First-principles data

According to DFT-PBEsol, YCuSe2 (space group P2/m) (remark: doubtful) has an average high-frequency dielectric constant of 10.53, an average κ_L at room temperature of 2.890 W/m-K, an orientation-averaged phonon thermal conductivity at room temperature for isotopically pure material of 2.907 W/m-K and a directionally averaged long-wavelength refractive index of 3.245.